Simulation summary

crystal; space group; case; functional; remark; result
α-Al2O3 (0001) (hydroxylated, bridging OH: 15.3 nm⁻²); -; Ga atom (bonded to 3 Br, and to O of the surface) of intact adsorbed GaBr3, at a coverage of 0.73/nm²; r2SCAN on r2SCAN+rVV10 geometries; -; "ground-state QTAIM charge of Ga 1.50 e; final-state Bader charge of Ga, including the core-hole charge 1.72 e; Bader electrons gained by the adsorbate upon core-hole creation (overestimates the charge transfer) 0.19"
rutile germanium dioxide; No. 136; vacancy-Ga pair (V_O–Ga_Ge), charge -1, atom: Ga with 5 O at 1.87 to 1.91 Å, part of the defect; r²SCAN; the vacancy's electrons may be shared out unevenly; Ga Bader charge q (ground state) 1.96 e
Mo3Al; No. 223; Ga dopant on a Mo site (Ga_Mo); r²SCAN; -; "Bader charge on Ga -0.33 e; μ(Ga) 0 Bohr magnetons; relaxation volume ΔV_rel 1.1 Å^3; minimum Ga-Mo distance 2.53 Å; minimum Ga-Al distance 2.75 Å"
niobium diboride; No. 191; Ga diffusing by the vacancy mechanism, Nb-site substitutional–vacancy pair, vacancy also on the Nb site; r²SCAN; -; "Bader charge on Ga at the saddle point 0.68 e; local magnetic moment on Ga in the transition state 0 Bohr magnetons; relaxation volume at the saddle point 3.1 Å^3; d_min(Ga-B) at the TS 2.22 Å; d_min(Ga-Nb) at the TS 2.46 Å"